Simulation summary

In experiments on Pt (Fm-3m), the shear modulus is 61 GPa (fcc), the Young's modulus is 170 GPa (polycrystal, wire) and the C44 is 76 GPa (fcc). Calculations on platinum (Pt) (Fm-3m, #225) with GGA-PBE yield a density of states within about 0.2 eV of the Fermi level of 1.893 states/eV per atom, a mean Fermi velocity of 4.003 10⁵ m/s, a shear modulus (Hill average) of 54.59 GPa, a Young's modulus (Hill average) of 152.5 GPa and an elastic constant C44 of 64.85 GPa.
With WC, we obtain for trinickel disulfide (Ni₃S₂) (R32, #155) (-1.6% uniaxial strain parallel to [11-20]) a density of states within about 0.2 eV of the Fermi level of 0.380 states/eV per atom, an energy relative to the unstrained cell of 1.731 meV/atom and a uniaxial stress, positive in tension of -2.641 GPa.
Calculations on Sn₂HgPb₂Te₅ (P4mm, #99) (at 4 GPa) with r2SCAN meta-GGA yield a density of states within about 0.2 eV of the Fermi level of 0.263 states/eV per atom.
With GGA-PBEsol, we obtain for RuZrN₂ (P3m1, #156) (at 10 GPa) a density of states within about 0.2 eV of the Fermi level of 0.443 states/eV per atom.
Calculations on HfVN2 (P-6m2) (+2.4% biaxial strain in the (0001) plane, other dimensions held) with PW91 yield a density of states within about 0.2 eV of the Fermi level of 0.544 states/eV per atom and a mean Fermi velocity of 3.017 10⁵ m/s.
Calculations on hexagonal diamond Sn (P63/mmc) with GGA-PBE (remark: doubtful) yield a density of states within about 0.2 eV of the Fermi level of 0.041 states/eV per atom.
Calculations on Cu₆WTi (Pmm2, #25) with GGA-PBEsol yield a density of states within about 0.2 eV of the Fermi level of 0.396 states/eV per atom.
Calculations on Nb₃Mg (Pm-3n, #223) (under biaxial strain of +1% in the (001) plane) with GGA-PBEsol yield a density of states within about 0.2 eV of the Fermi level of 1.369 states/eV per atom, an energy relative to the unstrained cell of -0.773 meV/atom and a mean in-plane stress, positive in tension of 0.382 GPa.
Calculations on SnCuBaO₄ (I4mm, #107) (at 5 GPa) with PBE+D3(BJ) (remark: doubtful) yield a density of states within about 0.2 eV of the Fermi level of 0.137 states/eV per atom.
Calculations on Pb₂Si₃ (Cm, #8) (at the lattice parameters of Sn₂Si₃) with GGA-PBEsol (remark: doubtful) yield a density of states within about 0.2 eV of the Fermi level of 0.074 states/eV per atom.
Calculations on AgMg₂Ge (F-43m, #216) with AM05 yield a density of states within about 0.2 eV of the Fermi level of 0.478 states/eV per atom and a mean Fermi velocity of 8.384 10⁵ m/s.
With GGA-PBEsol, we obtain for ZnNi (P4/mmm, #123) (at the lattice parameters of PdZn) a density of states within about 0.2 eV of the Fermi level of 0.369 states/eV per atom, a mean Fermi velocity of 6.639 10⁵ m/s, a shear modulus (Hill average) of 38.06 GPa, a Young's modulus (Hill average) of 94.99 GPa, an elastic constant C11 of 107.8 GPa and an elastic constant C12 of 28.20 GPa.